{"formula": "As3ClI2Sr6", "sg": "C2/m", "xc": "DFT-HSE06", "remark": "doubtful: it includes the strain energy of another functional's geometry", "enthalpy of mixing ΔH_mix from the R-3m end members Sr2AsCl and Sr2AsI [meV atom⁻¹]": 12.52}
{"formula": "BaLa2ZrO6 (barium lanthanum zirconium oxide)", "sg": "R3", "xc": "SevenNet-l3i5 (machine-learned potential)", "stiffness matrix element C44 [GPa]": 32.45, "Voigt-Reuss-Hill Poisson ratio ν_VRH": 0.337, "speed of sound (longitudinal, polycrystalline) [km s⁻¹]": 5.115, "shear sound speed (polycrystalline) [km s⁻¹]": 2.538, "Debye temperature from elastic constants [K]": 326.9}
{"formula": "NbW2Ir3 intermetallic", "sg": "P4/mmm", "xc": "DFT-PBEsol", "bulk modulus B0 [GPa]": 332}
{"formula": "TaW5Nb2", "sg": "I4/mmm", "case": "on the lattice of TaW5Mo2", "xc": "DFT-PBEsol", "room-temperature resistivity [uOhm cm]": 3.4}
{"formula": "S3Sc2SeZn", "sg": "Cm", "case": "using the ZnGa2SeS3 cell parameters", "xc": "r²SCAN+D3(BJ)-ATM", "mean electronic dielectric constant ε∞": 6.127, "zero-frequency electronic refractive index (directional average)": 2.475}
{"formula": "PbSn4O9", "sg": "C2", "xc": "DFT-PBEsol", "cell volume per atom [Å^3/atom]": 15.6}
{"formula": "Ru2PdPtO8 (ruthenium palladium platinum oxide)", "sg": "Immm", "xc": "DFT-PBEsol", "cell volume per atom [Å^3/atom]": 10.5}
{"formula": "CdLaY", "sg": "Cmcm", "xc": "rev-vdW-DF2", "remark": "doubtful: it includes the strain energy of another functional's geometry", "formation energy per atom [eV atom⁻¹]": -0.23}
{"formula": "ZnBr3", "sg": "C2", "case": "on the lattice of CdBr3", "xc": "DFT-PBEsol", "remark": "without LO-TO splitting", "highest Γ-point phonon frequency [cm^-1]": 219}
{"formula": "CaZrGeO5", "sg": "C2/c", "case": "+1.6% biaxial strain in the (001) plane", "xc": "DFT-PBEsol", "remark": "without LO-TO splitting", "highest Γ-point phonon frequency [cm^-1]": 829}
{"formula": "SrTiPd2Al intermetallic", "sg": "I-4m2", "xc": "MACE-MPA-0 (machine-learned potential)", "min. optical phonon freq. at Γ (imag. as negative) [cm^-1]": 98.48}
{"formula": "NiZnSi (nickel zinc silicide)", "sg": "Pmmm", "xc": "DFT (LDA)", "cell volume per atom [Å^3/atom]": 13.3}